Simulation summary

GW (G0W0@HSE06) predicts that Ag2BInS4 in No. 82 (+1% biaxial strain in the (001) plane) has a theoretical direct gap Eg,dir of 2.660 eV.
mBJ gives Al5As2InN4 in No. 146 (+1.6% biaxial strain in the (0001) plane) a theoretical direct gap Eg,dir of 2.331 eV.
PET-OMat-S (machine-learned potential) predicts that CGe7 in No. 38 has a volume per atom of 20.7 Å^3/atom.
r2SCAN+rVV10 gives CuMo in No. 51 (remark: doubtful: it includes the strain energy of another functional's geometry) an E_f of 0.26 eV/atom.
GGA-PBEsol gives Co6ZnGaSi4 in P6/mmm an electronic DOS in a window of about ±0.4 eV centered on the Fermi energy of 0.801 states/eV per atom, an electron spin polarization in an energy window around EF of -10.22 %, a GH of 105.8 GPa, a Hill Young's modulus EH of 267.2 GPa, an elastic modulus C11 of 325.7 GPa and an elastic modulus C12 of 121.6 GPa.
TM gives FO2Pd in No. 20 an electronic DOS in a window of about ±0.2 eV centered on the Fermi energy of 0.476 states/eV per atom.
r²SCAN gives Al2MgO6Zr in No. 164 (remark: doubtful) a harmonic mean of the directional hole effective masses of 2.122 m0.
HISS predicts that Al2As4Ga5Sb3 in No. 160 (-0.5% biaxial strain in the (10-10) plane) has a theoretical direct gap Eg,dir of 0.625 eV, a strain energy Es of 0.600 meV atom⁻¹ and a direction-averaged in-plane stress σip (positive for tension) of -0.770 GPa.
GGA-PBEsol gives Au2Cu3Sn in No. 12 (-1% biaxial strain in the (010) plane) a lowest zone-center optical phonon frequency (negative if imaginary) of 71.52 cm-1.
PET-OMat-S (machine-learned potential) gives AlNiSc in No. 194 a volume per atom of 16.0 Å^3/atom.
r²SCAN gives CuInNiPd in No. 2 (remark: doubtful: the average over energy may be far from the value at the Fermi level itself, and can even change the other way) an electronic DOS in a window of about ±0.4 eV centered on the Fermi energy of 0.375 states/eV per atom.
HSE predicts that Ba2Mn2O8Sr in No. 166 (-0.75% biaxial strain in the (0001) plane) has a volume per atom of 15.0 Å^3/atom.
rev-vdW-DF2 gives Ge2MoSi2Ti in No. 38 an electronic DOS in a window of about ±0.2 eV centered on the Fermi energy of 0.443 states/eV per atom.
PET-OMat-S (machine-learned potential) gives CoMnPt in No. 44 (remark: without LO-TO splitting) a maximum zone-center phonon frequency (no LO-TO splitting) of 247 cm-1.
HSE predicts that NaGaO2 (sodium gallate) in No. 122 (-3% biaxial strain in the (100) plane, other dimensions held) has a theoretical direct gap Eg,dir of 4.705 eV.
OFR2 gives CuO (cupric oxide) in No. 131 (+2.4% uniaxial strain along [001]) an electronic DOS in a window of about ±0.2 eV centered on the Fermi energy of 0.552 states/eV per atom and an average band velocity magnitude at EF of 3.020 10⁵ m/s.
r²SCAN gives CuGdOSe in No. 129 (+1.5% uniaxial strain along [100]) a volume per atom of 16.8 Å^3/atom.
GGA-PBEsol gives As3In7NP3 in No. 160 a lowest zone-center optical phonon frequency (negative if imaginary) of 25.86 cm-1.
GGA-PBEsol predicts that HgSe3TeZn3 in No. 156 has an incompressibility of 56 GPa.
r2SCAN+SOC gives Y3ScCu4 in P4/mmm an electronic DOS in a window of about ±0.2 eV centered on the Fermi energy of 0.579 states/eV per atom.
mBJ predicts that MgLu2HfO6 in R-3 (remark: doubtful) has a harmonic mean of the directional hole effective masses of 4.445 m0.
r²SCAN predicts that Mg3NZn in No. 221 has a lattice parameter a of 4.250 Å, a mass per unit volume of 3.294 g/cc and an average nearest-neighbour interatomic distance of 2.301 Å.
LDA gives ZrZnSn2 in P4/mmm (on the lattice of ZrZnAl2) an electronic DOS in a window of about ±0.2 eV centered on the Fermi energy of 0.459 states/eV per atom and an average band velocity magnitude at EF of 7.008 10⁵ m/s.
PET-MAD-S 1.6 (machine-learned potential) predicts that As3Bi3GaIn5 in No. 156 (remark: without LO-TO splitting) has a maximum zone-center phonon frequency (no LO-TO splitting) of 244 cm-1.
r²SCAN gives InAl2PAs2 in I-4m2 (at 1 GPa) a lattice parameter a of 4.043 Å, a unit-cell edge length c of 17.18 Å, a mass per unit volume of 4.136 g/cc, an average nearest-neighbour interatomic distance of 2.448 Å, a distance from arsenic to the closest atom in its first coordination shell of 2.442 Å and a maximum first-shell bond length around arsenic of 2.594 Å.
r²SCAN gives CN2O2Y2 in No. 194 (+2.25% uniaxial strain along [0001]) a volume per atom of 14.0 Å^3/atom.
SCAN0 gives In2PAs in R3m (+3% biaxial strain in the (0001) plane) a theoretical direct gap Eg,dir of 1.004 eV.
HSE predicts that HfN6Nb3V2 in No. 156 has a theoretical E_gap of 0.00 eV.
rMS-RPBEl predicts that CaSnO2S in P4mm has a theoretical direct gap Eg,dir of 0.847 eV.
PET-OMAD-S (machine-learned potential) gives Nb5WC3N3 in P3m1 a volume per atom of 10.6 Å^3/atom.
PBEsol+D3 predicts that Al2As2BiIn in No. 156 has a GH of 26.73 GPa, a Hill Young's modulus EH of 69.46 GPa, an elastic modulus C11 of 97.86 GPa, an elastic modulus C12 of 41.10 GPa, an elastic modulus C13 of 32.59 GPa and an elastic modulus C33 of 110.6 GPa.
GGA-PBEsol gives HgS3Zn2 in No. 160 (remark: doubtful) a total (electronic + ionic) dielectric constant of 12.2.